DFT results

## Sr2Mg2P3 (C2/m)
DFT-r2SCAN results
static permittivity: 14.6

## monoclinic Sr2SmNbO6 (P21/c)
DFT-r2SCAN results
static permittivity: 34.5
experiment: static permittivity = 31.8 (ceramic, at 8.1 GHz)

## tetragonal LiBiF4 (I41/a)
DFT-r2SCAN results
static permittivity: 18.8

## Ba3V2S7 (P63)
r²SCAN+rVV10 and PBEsol+U results
static permittivity: 13.0

## tetragonal Ba4PdP2 (I-42d)
r²SCAN and r²SCAN+rVV10 results
static permittivity: 27.0

## orthorhombic MgZnS2 (Pmn21)
DFT-r2SCAN results
static permittivity: 7.4

## delta-ZnAu2(CN)4
DFT-r2SCAN results
static permittivity: 4.1

## tetragonal HoBi2O4Cl (P4/mmm)
DFT-r2SCAN results
static permittivity: 23.7

## monoclinic Mg3MnO2(BO3)2 (C2/m)
r²SCAN+U and HSE06 results
static permittivity: 9.9

## monoclinic Ca2ZnFeSi4O12 (C2)
r²SCAN+U and HSE06 results
static permittivity: 9.2

## Cu2CdSiTeSe3 (Cm)
DFT-r2SCAN results
static permittivity: 11.7

## tetragonal Ag2GaAlS4 (I-4)
DFT-r2SCAN results
static permittivity: 8.3